Calculations on the cleavage of the Sn–O bond by aqueous F⁻ in the Sn(OH)3-OSn(OH)3 cluster model of SnO2 (2 extra explicit H2O, [etchant] = 1 M, incoming ligand coordinates to the metal first) with LC-ωPBE-D3(BJ)/SMD//B3LYP-D4 (remark: this method missed its lab check; the change with temperature is unreliable; the metal has fewer neighbors than in many solids, so may react far more easily than its film; the metal may hold too few waters; ωB97M-V's barriers on metals are below measured ones; forms with a further bridge, which can be much lower, were left out) yield a base-10 logarithm of the per-bond Eyring rate in s⁻¹ at 80 °C and an etchant concentration of 1 mol L⁻¹ of 6.3.
With HSE06 ΔSCF on r2SCAN geometries, we obtain for an O atom (neighbours In at 2.11 Å (which has 5 O), In at 2.22 Å (6 O), In at 2.23 Å (6 O), In at 2.26 Å (6 O)) in amorphous In2O3 (defect-free, melt-quenched sample 1) (remark: not checked against measurements; a learned potential made the glass) an O 1s core-level binding energy shift relative to the O average in the defect-free film of -0.07 eV.
Calculations on a Ga atom (bonded to 5 O; 3.38 Å from the defect) at interstitial H (charge -1; as H on metal; nearest metals Zn at 1.8 Å, In at 1.9 Å, Ga at 2.6 Å, Zn at 2.7 Å and Ga at 3.4 Å) in amorphous InGaZnO4 of low density (5.53 g/cm³) with HSE06 on r2SCAN geometries (remark: such values missed their lab check; a learned potential made the glass; usually not the lowest form at this charge) yield a ⁷¹Ga quadrupole coupling constant (C_Q) of -21.2 MHz.
With scalar-relativistic CCSD(T), we obtain for a neutral He atom interacting with a neutral Mn atom in vacuum (lowest electronic state found, relative to the separated-atom limit) (remark: not checked against measurements) a potential energy of interaction with the atoms 3.25 Å apart of 0.042 eV.
With binary-encounter-Bethe (BEB) theory on Hartree-Fock orbitals with an ωB97M-V threshold, we obtain for gaseous BaH2 (name: barium dihydride) (remark: not checked against measurements; too low, as an outer core shell is left out) a total electron impact ionisation cross-section at 8 eV of 0.232 Å², a total electron impact ionisation cross-section at 10 eV of 2.00 Å², a total electron impact ionisation cross-section at 12 eV of 3.52 Å², a total electron impact ionisation cross-section at 15 eV of 5.16 Å², a total electron impact ionisation cross-section at 20 eV of 6.71 Å² and a total electron impact ionisation cross-section at 30 eV of 7.74 Å².
With ωB97M-V//ωB97X-D3(BJ), we obtain for the gas-phase dissociative ionization e⁻ + GeF(NH2)2 → Ge(NH2)2 + F⁺ + 2 e⁻ (remark: not checked against measurements) a thermochemical threshold Eth(0 K) of 20.65 eV.
Calculations on aqueous-phase [Ca(NO3)(H2O)6]+ (distorted dodecahedral, singlet, ligand bound by 2 O; ligand, in any protonation state: nitrate) with B3LYP-D4/C-PCM with no outer waters yield a highest harmonic vibrational frequency of 3850 cm-1.
With r2SCAN+rVV10//rev-vdW-DF2, we obtain for adsorbed TiF4 on Al-terminated Al3Ti(110) (remark: the same calculation in rev-vdW-DF2 missed its lab check on binding energies) a harmonic ΔG_ads at 200 °C, 10 Pa of -1.33 eV, a harmonic ΔG_ads at 300 °C, 10 Pa of -1.06 eV and a harmonic ΔG_ads at 400 °C, 10 Pa of -0.79 eV.
Calculations on In-doped ZnO (P63mc, 2.78% of Zn sites substituted, 1.2×10²¹ cm⁻³) (periodic neutral impurities, r2SCAN lattice of the undoped host, spin-orbit coupling neglected) with HSE06 on r2SCAN geometries (remark: not checked against measurements) yield a Fermi energy EF above the conduction-band minimum (CBM) of 1.174 eV.
Calculations on a suspended (110)-oriented film, 1.09 nm in thickness, of iridium [No. 225] (8 atomic planes, ordered array of 9.5 O adatoms per nm² on the upper surface) with RPBE on rescaled r2SCAN geometries (remark: not checked against measurements) yield a surface binding energy per adsorbed O atom with respect to ½ O2 (negative if favourable, not ZPE-corrected) of -1.65 eV.
Calculations on gaseous GaMe(NCO) (name: (isocyanato)(methyl)gallium) with B2GP-PLYP-D3(BJ)//ωB97X-D3(BJ) (remark: not checked against measurements) yield a vertical ionization energy of 7.96 eV, an adiabatic ionization energy (AIE) of 6.89 eV, a vertical EA of 1.40 eV, an electron affinity (adiabatic) of 1.91 eV and a vertical detachment energy (VDE) of the anion of 2.30 eV.
Calculations on the reaction EtOH → OEt* + H* (by O-H scission, opening one of the surface's Si-O bonds; EtOH = ethanol) on model SiOCH: methylated a-SiO2, 2.8 Si-CH3 nm⁻², 1.4 OH nm⁻² (A = 1.45 nm², P = 10 Pa) with transition-state theory on HSE06-D3(BJ)//r2SCAN+rVV10 (remark: r2SCAN+rVV10 missed its lab check on sticking probabilities; one patch of a glass that a learned potential made; the product can fall back, so it assumes a further step that takes 1 s; the slab may have a lower form) yield a log10 of the site-normalized net reaction rate in s⁻¹ at 150 °C, with competing channels neglected of -4.0, a log10 of the site-normalized net reaction rate in s⁻¹ at 250 °C, with competing channels neglected of -5.7, a log10 of the site-normalized net reaction rate in s⁻¹ at 350 °C, with competing channels neglected of -6.9 and a log10 of the site-normalized net reaction rate in s⁻¹ at 450 °C, with competing channels neglected of -7.7.
With harmonic transition-state theory on rev-vdW-DF2, we obtain for CHCHNH2(ads) → CHCHNH(ads) + H(ads) on NiAl(110) with mixed Al/Ni termination (remark: this method missed its lab check on barriers) a log10 of the rate constant of the forward reaction in s⁻¹ at 200 °C of 8.5, a log10 of the rate constant of the forward reaction in s⁻¹ at 300 °C of 9.4, a log10 of the rate constant of the forward reaction in s⁻¹ at 400 °C of 10.0 and a log10 of the reverse rate coefficient in s⁻¹ per surface site at 300 °C, for unit coverages of the reacting species of 5.2.
With r2SCAN+rVV10, we obtain for the band of the symmetric N-H stretch of NH2 bonded to Si (one mode per cell) at the reacting site after the step N-H* + MoF6 → N-MoF5* + HF on (0001) face of beta-Si3N4 carrying 6.0 NH2 sites and 6.0 NH sites per nm² (in-plane cell area of 1.5 nm²) (remark: such values missed their lab check in r2SCAN+rVV10; the product may have lower forms) an ω_harm of 3505 cm-1, an anharmonicity-corrected wavenumber (Morse model) of 3348 cm-1 and a harmonic vibrational frequency upon H-to-D isotopic substitution of 2535 cm-1.
With RPBE//rev-vdW-DF2, we obtain for Mo(cyclo[CCHCHCHCHCH]) adsorbed on Mo/N-terminated β-Mo2N(001) (remark: the same calculation in rev-vdW-DF2 missed its lab check) a formation energy (reference species: Mo(s), CH4(g), H2(g)) of 8.44 eV.
With PBEsol on HSE06 geometries, we obtain for Cu on Si's site in 4H-SiC [P63mc] (4H polytype, charge 0, spin 3/2, on the hexagonal site of Si, about C3v symmetry, nucleus: Cu with 4 C at 2.01 to 2.02 Å, part of the defect and with the most spin) an atomic spin population (Voronoi partitioning) of 0.651 electrons.
With PBE0-D3(BJ)//ωB97X-D3(BJ), we obtain for the reaction YF2(g) + e⁻ → YF⁺(g) + F⁻(g) + e⁻ (remark: not checked against measurements) a thermochemical threshold Eth(0 K) of 9.62 eV.
Calculations on O-deficient, Co-doped monoclinic ZrO2 (P21/c), 3.12% of cation sites holding Co and 1.56% of O sites empty for charge neutrality (zero stress, one Zr31CoO63 special quasirandom structure (SQS)) with r²SCAN yield a mean static k value at fixed strain of 19.8, a lowest principal clamped static permittivity ε^S of 16.5, an intermediate principal value of the clamped static dielectric tensor of 20.9 and a maximum principal value of the clamped static dielectric tensor (constant strain) of 22.1.
With HSE06 on r2SCAN geometries, we obtain for Al-site Sc at the (11-20) prism-plane stacking fault in aluminum nitride [No. 186] (displacement vector 1/2[1-101], charge state 0) (remark: not checked against measurements) a segregation energy at the site closest to the fault plane (negative = bound) of -0.248 eV.
Calculations on a Zr dopant on a Ga site (Zr_Ga) in α-gallium nitride (direction-averaged, q = +1, n_def = 1e20 cm⁻³, carrier-phonon scattering not included) with PBEsol (partly with r2SCAN force constants) + T-matrix and Boltzmann transport (remark: the same calculation in r2SCAN missed its lab check on dopants that give free carriers; the defect's scattering is probably a little low; from a small supercell, whose images affect the defect strongly) yield a lattice thermal conductivity at 300 K with a boundary scattering length of 20 nm of 17.8 W/(m K), a lattice thermal conductivity at 300 K with a boundary scattering length of 100 nm of 43.6 W/(m K) and a lattice thermal conductivity at 300 K with a boundary scattering length of 1000 nm of 87.8 W/(m K).
With PBE0-D3(BJ)/SMD//B3LYP-D4 with no outer waters and a literature proton hydration energy, we obtain for the aqueous equilibrium [TiO(OH)4]²⁻ + Cl⁻ + H⁺ ⇌ [TiO2Cl(OH)]²⁻ + 2 H2O (remark: not checked against measurements, and ωB97M-V/SMD's mean absolute error on binding constants is 8.1 log units) a log_10 K (25 °C) of 12.6.
Calculations on the reaction CH3CHC* → CH2CHC* + H* on Ni(111) with optB88-vdW//rev-vdW-DF2 (remark: the same calculation in rev-vdW-DF2 missed its lab check) yield a forward activation barrier from the adsorbed reactant of 0.90 eV.
With r²SCAN, we obtain for the 11 O atoms (those within 4 Å of the defect) at interstitial H (charge -1; as H on metal; nearest metals Zn at 1.7 Å, Zn at 1.8 Å, Zn at 2.2 Å, Zn at 2.7 Å and Zn at 2.9 Å) in amorphous In-Ga-Zn-O (In:Ga:Zn = 1:1:4) (remark: not checked against measurements; a learned potential made the glass; usually not the lowest form at this charge; without the cell's charged background, about 0.2 eV higher per unit of positive charge) a mean O 1s binding energy shift in the initial-state approximation, relative to the same atoms without the defect of -0.11 eV.
With r2SCAN+rVV10, we obtain for an inhibitor layer of trimethoxy(propyl)silane (bound by Si(nPr)(OMe)3 → SiC6H15O3* + ½ H2) on clean Ru(0001) surface (A = 1.57 nm² per cell) (remark: this method missed its lab check on layers' densities and losses) a reaction energy per additional molecule on increasing the coverage from 0 to 0.6 nm⁻² of -1.76 eV, a reaction energy per additional molecule on increasing the coverage from 0.6 to 1.3 nm⁻² of -1.41 eV, a reaction energy per additional molecule on increasing the coverage from 1.3 to 1.9 nm⁻² of -1.11 eV and a reaction energy per additional molecule on increasing the coverage from 1.9 to 2.5 nm⁻² of 0.70 eV.